First-principles data

According to r2SCAN meta-GGA, RbSr4BiCu2O8 (space group P-1) has a heat of formation of -2.07 eV per atom.
At the r2SCAN+rVV10 level, a Cs₄Na₃CaBiTe₃(001) slab (space group C2/m, No. 12) shows a VBM depth below vacuum (semi-local functional) of 2.13 eV and a semilocal EA of 0.35 eV.